First-principles data

According to PBEsol on rescaled r2SCAN geometries, a freestanding NW (wire axis ∥ [110], D = 1.54 nm) of cubic Ta (space group Im$\bar{3}$m) (48 atoms per repeat, 300 K, current along the wire) (remark: not checked against measurements; functionals differ widely on its moments) has a ballistic Landauer conductance of 12.9 G₀, a ballistic Landauer conductance per cross-sectional area G/A of 0.547 ×10¹⁵ S/m², a Sharvin conductance per unit area relative to the bulk value of 0.305 and a σ/σ$_{bulk}$ in the constant relaxation time approximation with τ = τ$_{bulk}$ of 0.101.